Computed values

tetragonal Mg2FeIr4Ge3 [P-4m2] by v2-sregTM -> calculated E_gap 0.0 eV
hexagonal Zr3O [P6322], at p = 20 GPa by HSE06 -> calculated E_gap 0.0 eV
monoclinic PtZrSe3Te [Pm] by rev-vdW-DF2 -> calculated E_gap 0.0 eV
trigonal TiMoS2Se2 [P3m1], +3% [11-20] uniaxial strain by HSE06+D3(BJ) -> calculated E_gap 0.0 eV
LiNbO3-type ZnSnO3 [R3c], +3.6% [1-100] uniaxial strain, lateral dimensions fixed by DSH -> calculated E_gap 3.6 eV; vs expt.: unstrained ZnSnO3 (R3c): band gap = 3.4 eV
triclinic C6H11NO5 [P1], at p = 2 GPa by HSE06+D3 -> calculated E_gap 6.5 eV
RbAuC2 [P4/mmm] by HSE06 -> calculated E_gap 3.1 eV
cubic Pd7Pb [Fm-3m], at p = 2 GPa by HSE06 -> calculated E_gap 0.0 eV
CaO2 [I4/mmm] by HSE06 -> calculated E_gap 5.0 eV
trigonal Hf2Ni4ZnAl [P-3m1] by HSE06 -> calculated E_gap 0.0 eV
C15H26O3S [P1], at 1 GPa by sX-LDA (remark: doubtful: the cell may not be fully relaxed) -> calculated E_gap 5.4 eV
monoclinic C6F4Cl2 [P21/c] by DD-r2SCANH -> calculated E_gap 6.9 eV
trigonal Zr2VS2Se4 [P3m1] by r2SCAN+D3(BJ) -> calculated E_gap 0.0 eV
trigonal ordered ZrSe1.6Te0.4 [P3m1] by rev-vdW-DF2 -> calculated E_gap 0.0 eV
tetragonal Ca2Ni4AgSb3 [P-4m2], lattice fixed to that of Ca2Pd4AgSb3 by HISS+SOC -> calculated E_gap 0.0 eV
monoclinic C7H8S [P21], at p = 6 GPa by DD-r2SCANH -> calculated E_gap 5.5 eV
monoclinic In3Ga4AlAs8 [Pm], +1% (010) biaxial strain by evGW0@r2SCAN -> calculated E_gap 0.6 eV
tetragonal Rb4WO5 [I4], lattice fixed to that of Cs4WO5 by r2SCAN -> calculated E_gap 2.7 eV
BaSr3O8 [Fmmm], -3% uniaxial strain along [001] by RS-DDH -> calculated E_gap 5.4 eV
tetragonal Ti2MnPt2CuIn2 [P-4m2], lattice fixed to that of Ti2MnPt2CuAl2 by HSEsol -> calculated E_gap 0.0 eV
Y4AgAuZn2 [Pmm2] by BLYP -> calculated E_gap 0.0 eV
monoclinic YSc2Al2N5 [C2/m], -1% (001) biaxial strain by PBEsol -> calculated E_gap 0.6 eV
cubic Zr3InN [Pm-3m], -3% [001] uniaxial strain, lateral dimensions fixed by BEEF-vdW -> calculated E_gap 0.0 eV
Li7TaO6 [R3] by DSH -> calculated E_gap 7.8 eV
cubic CuIr7 [Fm-3m], -1% (001) biaxial strain by optB88-vdW -> calculated E_gap 0.0 eV
monoclinic CrIBr2 [C2], alternating spin-up and spin-down (100) planes by LDA -> calculated E_gap 1.0 eV
monoclinic Li2BaGeSTeSe2 [Cm] by HSEsol -> calculated E_gap 1.9 eV
ZnGe3C2 [P3m1] by PBEsol -> calculated E_gap 0.0 eV
C5H5Br2N [Pca21], at 1.5 GPa by HSE06+D3(BJ) -> calculated E_gap 3.5 eV
orthorhombic SnGaH5 [Immm] by HSE06 -> calculated E_gap 0.0 eV
trigonal Ti3ZrBi2P2 [P-3m1], P3m1 ordering, 4% unlike pairs by HSE06 -> calculated E_gap 0.0 eV
rhombohedral Sc2InTe [R-3m] by r2SCAN -> calculated E_gap 0.0 eV